* reconstructed SrO-terminated tetragonal SrTiO3(001) after hydroxylation, with bridging OH on two Sr and lattice OH, carrying 6.6 adsorbed HCl per nm², removal of one surface atom as H2O(g), 1.21 nm² slab cell: r2SCAN+rVV10 (remark: not checked against measurements; a rebuilt layer, which a real surface needn't reach; an upper bound) lowest-energy removal cost among the sites examined, any ligands taken off the surface 1.10 eV